DFT results

monoclinic hafnium oxide, nearest-neighbor N_i–N_i pair, charge +1, spin 1/2, about C1 symmetry, nucleus: Hf with 7 O at 2.05 to 2.36 Å and 1 N at 2.31 Å, 3.35 Å from the atom with the most spin | hybrid DFT (HSE06) (remark: this charge is never the stable one; the isotropic part lacks core polarization) | Hf-177 isotropic HFCC: 11.9 MHz | ¹⁷⁷Hf anisotropic hyperfine parameter b (A∥ = a + 2b): 1.23 MHz
HZO (Pc), Ti_Hf center, polar orthorhombic phase, Hf and Zr in alternate (001) planes, charge -2, spin 1, about C1 symmetry, nucleus: Hf with 7 O at 2.06 to 2.29 Å, 3.53 Å from the atom with the most spin | PBEsol on HSE06 geometries (remark: hardly checked against measurements for such a metal; the isotropic part lacks core polarization) | Hf-177 isotropic HFCC: 3.50 MHz | ¹⁷⁷Hf anisotropic hyperfine parameter b (A∥ = a + 2b): 0.14 MHz